orthorhombic SnS (tin sulfide) (Fddd, no. 70) / r²SCAN+rVV10 shifted to the HSE06 gap / a-axis refractive index at 589 nm: 4.15 / n (E ∥ b, λ = 589 nm): 4.08 / index of refraction along c at a wavelength of 589 nm: 5.22; vs observed: SnS (orthorhombic): refractive index 3.6 (single crystal, infrared, extrapolated to zero wavelength, excluding lattice and free-carrier parts, infrared reflection)
bcc Mg / r²SCAN / interband part of Im ε(ω) at a photon energy of 0.5 eV: 22 / interband part of Im ε(ω) at a photon energy of 0.75 eV: 108 / interband part of Im ε(ω) at a photon energy of 1 eV: 82 / interband part of Im ε(ω) at a photon energy of 1.25 eV: 28 / interband part of Im ε(ω) at a photon energy of 1.5 eV: 14 / interband part of Im ε(ω) at a photon energy of 2 eV: 6.2
orthorhombic Fe-Pt compound Fe3Pt5 (Ibam, no. 72) / r²SCAN / nearest-neighbour bond length d(Fe–Pt): 2.60 Å
Y2Ta4Al3C3 (C2/c) / r²SCAN / unscreened plasma frequency: 2.29 eV / RMS Fermi velocity: 2.79 ×10⁵ m/s / ρλ: 28.3 ×10⁻¹⁶ Ω m² / smallest intraband plasma frequency: 2.04 eV / maximum plasma frequency: 2.67 eV / product of resistivity and electron mean free path along the most favourable axis: 21.7 ×10⁻¹⁶ Ω m²
La2Au4Zn3Sn (P-4m2) / r²SCAN / interband part of Im ε(ω) at a photon energy of 3 eV: 9.2 / interband part of Im ε(ω) at a photon energy of 5 eV: 7.6
monoclinic Sr6RhRu2O12 (strontium rhodium ruthenium oxide) (C2/m, no. 12) / r²SCAN / net magnetic moment μ: 0.00 μ_B/atom
monoclinic La3Zr2TaN6 (lanthanum zirconium tantalum nitride) (C2/m, no. 12) / r²SCAN / interband part of Im ε(ω) at a photon energy of 0.5 eV: 67 / interband part of Im ε(ω) at a photon energy of 0.75 eV: 27 / interband part of Im ε(ω) at a photon energy of 1 eV: 19 / interband part of Im ε(ω) at a photon energy of 1.25 eV: 14 / interband part of Im ε(ω) at a photon energy of 1.5 eV: 6.5 / interband part of Im ε(ω) at a photon energy of 2 eV: 2.4
cubic Ta-Ni-Pd compound TaNi4Pd (F-43m, no. 216) / r²SCAN / magnitude of the Ni spin magnetic moment with spin-orbit coupling: 0.28 μB / total spin moment M_spin with spin–orbit coupling (SOC): 0.91 μB per formula unit